Computed values

compound & method & P-H bond length in the transition state (breaking bond) [Å] & rigid-slab imaginary frequency at the first-order saddle point, given as a positive number [cm⁻¹] & transition-state net Bader charge of the adsorbate [e] & E_ZPE(TS) − E_ZPE(IS) [eV] \\
\hline
the reaction PH3* → PH2* + H* on Al/Cu-terminated θ-CuAl2(101) & rev-vdW-DF2 & 1.81 & 853 & -0.44 & -0.12 \\